GeNiO3 (R-3, No. 148), ordered R-3 structure with 62% unlike-atom pairs by r2SCAN+rVV10 (remark: not the ground state) => direction-averaged hole mass mh (harmonic mean) 1.772 m₀, maximum site-projected spin moment 1.669 μ_B
lutetium copper oxide LuCuO2 (P63/mmc, No. 194) by PBEsol => direction-averaged hole mass mh (harmonic mean) 1.388 m₀, polycrystalline shear modulus in the Voigt-Reuss-Hill approximation 37.01 GPa, E_Hill 101.7 GPa, elastic modulus C11 195.9 GPa, elastic modulus C12 68.22 GPa
BeCd5S3Te3 (Cm, No. 8) by PBEsol => direction-averaged hole mass mh (harmonic mean) 0.253 m₀
osmium thallium bromide OsTlBr6 (R-3m, No. 166), under uniaxial strain of +0.75% in the [11-20] direction by r²SCAN => direction-averaged hole mass mh (harmonic mean) 1.415 m₀, maximum site-projected spin moment 1.990 μ_B
chalcopyrite GaLiSe2, fixed LiAlSe2 cell by r²SCAN => direction-averaged hole mass mh (harmonic mean) 0.487 m₀
CaPtO3 (Cmcm), +0.75% shear strain between [100] and [010] by r²SCAN (remark: doubtful) => direction-averaged hole mass mh (harmonic mean) 1.998 m₀
C20H16 (P-1, No. 2), under 1.5 GPa by r2SCAN+D3(BJ) (remark: doubtful: the cell isn't fully relaxed) => direction-averaged hole mass mh (harmonic mean) 2.648 m₀
Br2I2Ti (Cmmm, No. 65) by rev-vdW-DF2 (remark: doubtful: the gap is so narrow that the bands may be inverted) => direction-averaged hole mass mh (harmonic mean) 1.207 m₀
Pb2ZrTiO6 (Pmm2) by PBEsol (remark: doubtful) => direction-averaged hole mass mh (harmonic mean) 0.516 m₀
KInCl3 (R3) by LDA => direction-averaged hole mass mh (harmonic mean) 1.234 m₀
mercury gallium chloride HgGaCl4 (P-1, No. 2) by rev-vdW-DF2 => direction-averaged hole mass mh (harmonic mean) 1.470 m₀
LiNbIrGa intermetallic (F-43m, No. 216) by PBEsol => direction-averaged hole mass mh (harmonic mean) 0.239 m₀, polycrystalline shear modulus in the Voigt-Reuss-Hill approximation 88.76 GPa, E_Hill 229.7 GPa, elastic modulus C11 251.7 GPa, elastic modulus C12 152.8 GPa
lead magnesium tin sulfide Pb2MgSn3S6 (C2/m, No. 12) by PBEsol (remark: doubtful: the gap is so narrow that the bands may be inverted) => direction-averaged hole mass mh (harmonic mean) 0.147 m₀
barium titanium tin oxide Ba2TiSnO6 (P4/mmm, No. 123), +1.8% shear deformation between [001] and [110] by PBEsol (remark: doubtful) => direction-averaged hole mass mh (harmonic mean) 1.098 m₀
Li2SnGeS4 (Cm) by SCAN+rVV10 (remark: doubtful) => direction-averaged hole mass mh (harmonic mean) 0.657 m₀
orthorhombic I (Cmce) by PBEsol+D3(BJ) (remark: doubtful) => direction-averaged hole mass mh (harmonic mean) 0.154 m₀